DFT results

According to optB88-vdW//r2SCAN+rVV10, the reaction OctPO3H2 → C8H18O3P* + H* (by C-H scission; OctPO3H2 = octylphosphonic acid) on clean Ru(0001) surface (1.57 nm² supercell) (remark: r2SCAN+rVV10 missed its lab check on barriers; crowded by its periodic images) has an activation energy from the adsorbed state of 0.83 eV and a transition-state energy relative to the separated reactants of -1.22 eV.

At the optB88-vdW//r2SCAN+rVV10 level, the reaction Si(nBu)(OH)3 → C4H11O3Si* + H* (by O-H scission; Si(nBu)(OH)3 = butyltrihydroxysilane) on clean W(110) surface (1.13 nm² supercell) (remark: r2SCAN+rVV10 missed its lab check on barriers; the adsorbed molecule has a nearly broken bond) shows an activation energy from the adsorbed state of 0.55 eV.

According to rev-vdW-DF2//r2SCAN+rVV10, the etch step (*N)2(*NH)Si(OH) + H2O(g) → (*N)2Si(OH)2···*NH2 (H2O adding across the Si-N back bond (to *NH)) on β-Si3N4(0001) slab capped with 6.0 OH/nm² and 6.0 NH/nm² (1.50 nm² surface cell) (remark: r2SCAN+rVV10 missed its lab check on barriers; the surface is metastable, as it has a lower form) has an activation barrier relative to the adsorbed reactants of 1.94 eV, a transition-state energy relative to the separated reactants of 1.36 eV and a reverse activation barrier of 0.45 eV.

At the PBE0-D3(BJ) on r2SCAN+rVV10 geometries level, the reaction Si-O + H2O → Si-OH + H-O of one molecule with one Si-O bond in amorphous MgSiO3 (mean over 3 typical bonds) (remark: barely checked against measurements; a learned potential made the glass; probably about 0.2 eV too low, to judge by coupled cluster on molecules; the search is unsure in glasses with a metal; at some sites the attacked bond doesn't fully break; includes the molecule's move from another atom, where it may react more easily) shows a reaction barrier measured from the molecule's most stable state beside the bond of 1.96 eV.

According to HSE06-D3(BJ)//r2SCAN+rVV10 with a ωB97M-V cluster correction, the etch step (*Si)3SiBr + H2O(g) → (*Si)2SiBr(OH) + *SiH (H2O breaking the Si-Si back bond) on Br-terminated Si(111) (one Br per surface Si atom) (1.15 nm² surface cell) (remark: r2SCAN+rVV10 missed its lab check on barriers; a higher saddle may lie on the way) has an activation barrier relative to the adsorbed reactants of 2.85 eV, a transition-state energy relative to the separated reactants of 2.79 eV, a reverse activation barrier of 2.11 eV and an effective barrier (largest energy rise from an earlier to a later state along the pathway) of 2.85 eV.

At the r2SCAN+rVV10 level, the reaction AsH3(g) → AsH2* + H* (dissociative adsorption; AsH2 goes to the Si atom and H to the Ge atom) at the two atoms of one dimer (bare Ge and bare Si) on clean Ge(001)-2×1 (2.56 nm² cell) (remark: this method missed its lab check on barriers) shows an activation barrier relative to the adsorbed state of 0.64 eV, a transition-state energy relative to the separated reactants of -0.31 eV and a barrier for the reverse reaction of 1.70 eV.

According to rev-vdW-DF2//r2SCAN+rVV10, the reaction C6H6N* + H2 → aniline + H* at a full inhibitor layer of aniline (bound by aniline + OH* → C6H6N* + H2O; 4.2 per nm²) on a-HfO2 (6.7 OH/nm²) (1.19 nm² supercell) (remark: r2SCAN+rVV10 missed its lab check on layers' densities and losses; a lower path may exist; one patch of a glass that a learned potential made) has an activation energy from the adsorbed state of 1.01 eV and a transition-state energy relative to the separated reactants of 1.00 eV.

According to rev-vdW-DF2//r2SCAN+rVV10, the reaction BH3(g) → BH2* + H* (dissociative adsorption) at the two atoms of one dimer (bare Si and bare Si) on bare Si(001)-2×1 surface with one Ga atom buried just below the reaction site (2.36 nm² surface cell) (remark: r2SCAN+rVV10 missed its lab check on barriers) has an activation barrier relative to the adsorbed state of 0.10 eV, a transition-state energy relative to the separated reactants of -1.85 eV and a barrier for the reverse reaction of 0.02 eV.

At the HSE06-D3(BJ)//r2SCAN+rVV10 level, the reaction O-H* + SiH(NMe2)3 → O-SiH(NMe2)2* + HNMe2 (SiH(NMe2)3 = tris(dimethylamino)silane) on amorphous SiO2 with 4.1 OH per nm² (1.45 nm² cell) (remark: r2SCAN+rVV10 missed its lab check on barriers; one patch of a glass that a learned potential made; the slab has a lower form) shows an activation energy from the adsorbed state of 0.72 eV and a transition-state energy relative to the separated reactants of -0.62 eV.

According to ωB97M-V//r2SCAN+rVV10, the reaction Ga(C2H5)3(g) → Ga(C2H5)2* + C2H5* (dissociative adsorption; Ga(C2H5)2 goes to the N rest atom and C2H5 to the Al adatom) at an adatom and the nearest rest atom (bare Al and bare N) on clean (2×2)-reconstructed AlN(000-1) with aluminum adatoms (1.00 nm² surface cell) (remark: r2SCAN+rVV10 missed its lab check on barriers) has an activation barrier relative to the adsorbed state of 0.08 eV, a transition-state energy relative to the separated reactants of -3.05 eV and a barrier for the reverse reaction of 1.13 eV.

According to rev-vdW-DF2//r2SCAN+rVV10, the reaction C3H9OSi* + H* → C3H10OSi at a full inhibitor layer of hexamethyldisilazane (bound by SiMe3(NHSiMe3) + H* → SiC3H9* + SiC3H11N; 2.7 per nm²) on a-Al2O3 (7.2 OH/nm²) (1.11 nm² supercell) (remark: r2SCAN+rVV10 missed its lab check on layers' densities and losses; one patch of a glass that a learned potential made; the slab has a lower form) has an activation energy barrier of 0.38 eV, a ΔE_rxn to the adsorbed products of 0.22 eV, a ΔE_rxn to the separated products of 1.17 eV and a ΔE_des (gaseous product) of 0.95 eV.

According to ωB97M-V//r2SCAN+rVV10, the ligand transfer F* + BBr3 → Br* + BFBr2, which hands Br to a top Al atom (originally bonded to 5 F) on α-AlF3(01-12) at its fivefold site (1.92 nm² cell) (remark: r2SCAN+rVV10 missed its lab check on barriers; a lower path may exist) has an activation barrier relative to the adsorbed state of 0.53 eV, a transition-state energy relative to the separated reactants of -0.61 eV and a backward barrier from the adsorbed product state of 0.78 eV.